Computed values

Formula & Symmetry & System & Functional & Remark & Result \\
\hline
Mn5CoNi & R3m & +2% biaxial strain in the (0001) plane, other dimensions held & MEAM (force field) & - & strain energy E$_s$ 10.14 meV atom⁻¹; average in-plane stress (tensile positive) 6.334 GPa \\
TiSHI & R3m & - & TASK & - & electron effective mass 1.37 m_0 \\
intermetallic Hf$_4$Ta$_4$MnFe$_7$ & P$\bar{4}$3m, #215 & - & HSE & - & calculated electronic band gap 0.0 eV \\
Hf$_2$ZrSe$_4$Te$_2$ & Cm, #8 & at 2 GPa & rev-vdW-DF2 & - & density of states N(E) averaged over approximately E$_F$ ± 0.2 eV 0.214 states/eV per atom \\
sodium copper selenide (NaCu$_3$Se$_2$) & R$\bar{3}$m, #166 & - & PET-OMat-S (machine-learned potential) & - & lowest q = 0 optical phonon frequency ν$_{opt}$ (minus sign if imaginary) 26.30 cm⁻¹ \\
Mg$_4$Hf$_4$Cu$_3$AgAu$_4$ & P$\bar{4}$3m, #215 & - & GGA-PBEsol & - & calculated electronic band gap 0.0 eV \\
Ca$_6$NAsBi$_2$ & Fm$\bar{3}$m, #225 & - & r²SCAN & - & m$_h$* (harmonic average over directions) 0.148 m_0 \\
LuY4Sb5 & I4/m, no. 87 & - & MACE-MPA-0 (machine-learned potential) & - & lowest q = 0 optical phonon frequency ν$_{opt}$ (minus sign if imaginary) 54.19 cm⁻¹ \\
lead tin telluride (PbSn$_4$Te$_5$) & R$\bar{3}$m, #166 & - & r²SCAN & - & formation energy -0.3 eV atom⁻¹ \\
KTlAu2I4 & I222 & -1.2% biaxial strain in the (010) plane & GGA-PBEsol & doubtful & electron effective mass 0.73 m_0 \\
CaMn2O5 & Pmmn & - & MS2 & - & magnetization M 0.0 μB per atom \\
intermetallic UMn$_2$Sn$_2$ & I4/mmm, #139 & - & r²SCAN & not the ground state & electron spin polarization in an energy window around E$_F$ 53.87 %; maximum site-projected spin moment 3.954 μ_B \\
Ti4CuAl & P4/mmm & - & r²SCAN & - & V/N 16 A^3/atom \\
sodium chromium fluoride (NaCrF$_6$) & Fm$\bar{3}$m, #225 & cell parameters taken from NaMoF$_6$ & r²SCAN & doubtful: the average over energy may be far from the value at the Fermi level itself, and can even change the other way & density of states N(E) averaged over approximately E$_F$ ± 0.2 eV 0.992 states/eV per atom \\
Mg2FeO4 & Cmmm & spins 120° spiral & WC & doubtful: the smearing may have much effect on the result & relative energy ΔE (FM start = 0) -0.790 meV per Fe atom \\
intermetallic TaMo$_7$ & Immm, #71 & - & PET-MAD-S 1.6 (machine-learned potential) & - & lowest q = 0 optical phonon frequency ν$_{opt}$ (minus sign if imaginary) 89.68 cm⁻¹ \\